Simulation summary

the ZnCd2Mg2S5(010) surface (space group Cm) (film 6.0 angstroms in thickness) was studied in r2SCAN, where its specific surface energy equals 0.58 J m⁻².
Co3TaTi2 (space group Imma) was studied in r2SCAN, where its E_form equals -0.22 eV/atom.
Pd4Pt3Hf (space group C2/m) was studied in HSE06, where its N(E) within ~0.4 eV of EF equals 0.532 states/eV per atom.
Within PBEsol, the MnSrSb2(100) surface (space group P4/nmm) (film 6.5 angstroms in thickness) (remark: not the ground state) is found to have a N(E) within ~0.2 eV of EF of 0.609 states/eV per atom, an electron spin polarization in an energy window around EF of -15.44 % and a max. atomic spin moment ms of 2.428 μB.
Within MS0, Sc2SbTe (space group R3m) (remark: doubtful: it includes the strain energy of another functional's geometry) is found to have an E_form of -1.07 eV/atom.
The neutral Va_O defect (site 1 of 4) in PbCuAsO4 (space group P-1) (28 atoms per supercell) was studied in r2SCAN, where its mean radial displacement of the defect's first coordination shell (positive outward) equals -0.229 Å and its largest displacement magnitude among host-lattice atoms equals 0.245 Å.
Within r2SCAN, the Mg_Li defect (site 2 of 2) in PbCaLi2Cl6 (space group R3) (1 out of 8) is found to have an a of 6.817 Å, a lattice parameter c of 18.14 Å, a mean dopant–neighbour distance over the 6 closest atoms of 2.518 Å and a ΔV_atom/V_atom of 0.841 %.
Within r2SCAN, AgYSi (space group Pnma) is found to have an a of 7.134 Å, a length of lattice vector b of 4.210 Å, a lattice parameter c of 8.012 Å, a density of 6.207 g/cm^3, a mean nearest-neighbor separation of 2.744 Å and a smallest interatomic separation of 2.641 Å.
Within TM, Co substituting for Ir in IrO2 (space group P42/mnm) (12.5% Co) is found to have a N(E) within ~0.4 eV of EF of 0.486 states/eV per atom.
Within r2SCAN, the Pt2La2Ca(100) surface (space group P4/mbm) (film 7.9 angstroms in thickness) is found to have a computed energy band gap of 0.00 eV.
Cu2MgSiS2Se2 (space group C2) was studied in HSE06, where its a equals 11.93 Å, its length of lattice vector b equals 5.549 Å and its lattice parameter c equals 5.559 Å.
Within M05-2X, the neutral Va_Mg defect in NiMg2O3 (space group P-3m1) (54 atoms per supercell) is found to have a computed widest gap in the density of states around EF of 5.475 eV, a computed energy gap between occupied and unoccupied states of 2.111 eV, a net spin magnetic moment per cell of 16 μB and a max. atomic spin moment ms of 1.769 μB.